Formula & Symmetry & Case & Theory & Remark & Result \\
\hline
step MoCl* + H* ⟶ HCl* + Mo* on the Mo(111) slab & - & - & harmonic transition-state theory on optB88-vdW//rev-vdW-DF2 & the same calculation in rev-vdW-DF2 missed its lab check on barriers; freeing the products takes more than this barrier; the saddle is mainly another motion than the bond's breaking; a reactant or product has no intact minimum & log10 of the forward rate coefficient in s⁻¹ per surface site at 200 °C, for unit coverages of the reactants -13.4; log10 of the forward rate coefficient in s⁻¹ per surface site at 300 °C, for unit coverages of the reactants -8.6; log10 of the forward rate coefficient in s⁻¹ per surface site at 400 °C, for unit coverages of the reactants -5.2 \\
amorphous Si$_{3}$N$_{4}$ with 4.3×10¹⁴ cm⁻² NH$_{2}$ and 4.3×10¹⁴ cm⁻² NH & - & reaction N-H* + Si(nPr)Cl3 → N-Si(nPr)Cl2* + HCl (Si(nPr)Cl3 = trichloro(propyl)silane), 1.16 nm² cell, gas at 10 Pa & transition-state theory on r2SCAN+rVV10 & this method missed its lab check on sticking probabilities; its edge-sharing tetrahedra may be unusually reactive; one patch of a glass that a learned potential made; the slab has a lower form & Arrhenius activation energy referenced to the adsorbed state at 250 °C 0.55 eV; log10(A / s⁻¹) for the reaction from the adsorbed state at 250 °C 10.5; decadic logarithm of the rate coefficient in s⁻¹ for reaction out of the adsorbed state at 250 °C 5.2; base-10 logarithm of the reverse rate coefficient in s⁻¹ at 250 °C 8.5; lg of the reactive collision probability at the surface at 250 °C -6.8 \\
clean Cu(111) & - & RuO4 adsorbed on a full inhibitor layer of diethyl sulfide (bound by Et2S → C4H9S* + ½ H2; 2.7 per nm²), 1.48 nm² cell & transition-state theory on optB88-vdW//r2SCAN+rVV10 & not checked against measurements; the inhibitors move aside, over an unknown barrier; with estimated vibrations & Arrhenius E$_{des}$ for intact molecular desorption at 250 °C 2.74 eV; log10 of the rate coefficient for molecular desorption in s⁻¹ at 150 °C -15.6; log10 of the rate coefficient for molecular desorption in s⁻¹ at 250 °C -9.4; log10 of the rate coefficient for molecular desorption in s⁻¹ at 350 °C -5.1 \\
α-cristobalite SiO2(101) with 4.9 single silanols per nm² & - & band of the antisymmetric C-H stretch of CH2 bonded to two C (mixed with the antisymmetric C-H stretch of CH3 bonded to C; one mode per cell) at the reacting site after the step O-H* + Si(nPr)(OMe)3 → O-Si(nPr)(OMe)2* + MeOH, 1.6 nm² cell & GGA-PBEsol & the product may have lower forms & mean length of the bonds involved in the stretch 1.105 Å \\
rearranged CuClBr⁺ → CuCl⁺ + Br (gas phase) & - & - & ωB97M-V//ωB97X-D3(BJ) & not checked against measurements & fragmentation energy at 0 K 2.03 eV \\
amorphous HfO2 with 6.7 OH per nm², carrying the product of O-H* + RuO4 → O-RuO3(OH)* & - & reaction RuO3(OH)* + H2 → RuHO2(OH)2*, 1.19 nm² cell, gas at 10 Pa & transition-state theory on optB88-vdW//r2SCAN+rVV10 & not checked against measurements; its electronic state is in doubt; one patch of a glass that a learned potential made; other bonds change too; the product can fall back, so it assumes a further step that takes 1 s; with estimated vibrations & log10 of the net rate per site in s⁻¹ at 150 °C, for this reaction in the absence of competing ones -19.0; log10 of the net rate per site in s⁻¹ at 250 °C, for this reaction in the absence of competing ones -14.8; log10 of the net rate per site in s⁻¹ at 350 °C, for this reaction in the absence of competing ones -12.0; log10 of the net rate per site in s⁻¹ at 450 °C, for this reaction in the absence of competing ones -10.7 \\
gaseous YCl3(PH3) & - & name: trichloro(phosphine)yttrium & ωB97M-V//ωB97X-D3(BJ) & - & Y 4d character of the excess-electron orbital in the relaxed anion 36 %; Y 5s character of the excess-electron orbital in the relaxed anion 22 %; H 1s character of the excess-electron orbital in the relaxed anion 9 %; P 3p character of the excess-electron orbital in the relaxed anion 6 %; fraction of the excess-electron orbital not spanned by the occupied free-atom shells at the anion equilibrium geometry 23 %; rms radius of the added electron's orbital at the anion equilibrium geometry 2.3 Å \\
amorphous InGaZnO4 of low density (5.24 g/cm³) & - & Ga atom (bonded to 4 O; 3.60 Å from the defect) at an O vacancy (charge +2; the missing O was bonded to 1 In, 1 Ga and 1 Zn; nearest metals In at 2.2 Å, Zn at 2.2 Å, Ga at 2.8 Å, Zn at 3.1 Å and In at 3.5 Å) & r²SCAN & not checked against measurements; a learned potential made the glass; includes a lasting rearrangement of the glass; without the cell's charged background, about 0.2 eV higher per unit of positive charge; with the core hole its sign may differ & initial-state Ga 1s core-level binding energy shift relative to the Ga average in the defect-free film 0.23 eV; ΔE$_{B}$(Ga 1s, initial state) with respect to the same site in the defect-free cell 0.11 eV \\
LuZn$_{12}$ & I4/mmm & r2SCAN structure & r2SCAN+SOC + Boltzmann transport with a constant mean free path & not checked against measurements & transverse orbital magnetoresistance ratio averaged over three axes for field times mean free path of 100 T nm 3.0 %; transverse orbital magnetoresistance ratio averaged over three axes for field times mean free path of 1000 T nm 74 %; longitudinal Lorentz-force magnetoresistance Δρ/ρ$_{0}$ (three-axis mean, B × mean free path = 100 T nm) 1.9 %; longitudinal Lorentz-force magnetoresistance Δρ/ρ$_{0}$ (three-axis mean, B × mean free path = 1000 T nm) 31 % \\
amorphous Ga$_{2}$O$_{3}$ & - & O atom (bonded to 3 Ga; 3.35 Å from the defect) at an O vacancy (charge 0; the missing O was bonded to 3 Ga; nearest metals Ga at 1.5 Å, Ga at 1.6 Å, Ga at 2.5 Å, Ga at 3.3 Å and Ga at 3.3 Å) & r²SCAN & not checked against measurements; a learned potential made the glass; with the core hole its sign may differ & initial-state O 1s core-level binding energy shift relative to the O average in the defect-free film -0.26 eV; ΔE$_{B}$(O 1s, initial state) with respect to the same site in the defect-free cell -0.23 eV \\
gas-phase reaction BMe3(NH2Me) → BMe3 + MeNH2 & - & - & a collision-limit estimate on CCSD(T)//PBE0-D3(BJ) & not checked against measurements & upper limit of log10 k∞ (k∞ in s⁻¹) at 200 °C 10.7; upper limit of log10 k∞ (k∞ in s⁻¹) at 300 °C 12.1; upper limit of log10 k∞ (k∞ in s⁻¹) at 400 °C 13.1 \\
wurtzite GaN & P63mc & B on Ga's site next to a vacancy of Ga, net spin 1 μB at charge +2 and 0 μB at charge +1, in a metastable form at charge +1 & r2SCAN + one-dimensional multiphonon theory with HSE06 coupling & the same atoms are lower as another defect; the spin is unsure; may be a broken-symmetry spin state; one charge would lose its carrier to a band; such values missed their lab check badly, and real capture can be far faster & direct nonradiative multiphonon hole capture cross section at T = 300 K, initial charge state +1 2.1e-20 cm² \\
free-standing (001) slab of tetragonal (P42/nmc) ZrO$_{2}$ with 6 cation layers & - & indexed on a 3.6 × 3.6 × 5.2 Å cell, with 2 HF taken up on each face per 26 Å² cell & LDA on r2SCAN+rVV10 geometries & not checked against measurements & polymorph energy of the bulk from which the slab was cut, measured from the monoclinic (P21/c) bulk 54.7 meV per cation \\
breakup of the free negative ion PHCl⁻ into PH⁻ and Cl fragments & - & - & ωB97M-V//ωB97X-D3(BJ) & not checked against measurements & fragmentation energy at 0 K 3.85 eV \\
breaking of the Si-O bond in a cluster model of SiO$_{2}$, Si(OH)F$_{2}$-OSiH$_{3}$, on reaction with F⁻ in the aqueous phase & - & 3 further explicit waters, etchant at 1 mol/L, associative path & LC-ωPBE-D3(BJ)/SMD//B3LYP-D4 & this method missed its lab check & ΔG of the reactant complex vs. separated reactants (25 °C) 14.2 kJ/mol; Gibbs energy change from the separated reactants to the first intermediate (adduct) at 25 °C -7.0 kJ/mol; ΔG$_{TS2}$ relative to the free reactants (Si-O bond forming, T = 25 °C) 22.5 kJ/mol; Gibbs energy ΔG of the 2nd intermediate (addition complex) relative to the infinitely separated reactants at 25 °C 20.5 kJ/mol; ΔG‡ of TS3 (step with 2 H transfers) with respect to the separated reactants at 25 °C 58.4 kJ/mol; ΔG(separated reactants → adduct IM3) at 25 °C 40.6 kJ/mol \\
the reaction IrCl(CO)3(g) + 1/4 [AlH(CH3)2]2(g) → Ir(s) + 1/2 Al(CH3)Cl2(g) + 3 CO(g) + 1/2 CH4(g) & - & - & ωB97M-V with measured sublimation enthalpies & this method missed its lab check & ΔH_298K for the reaction -0.22 eV \\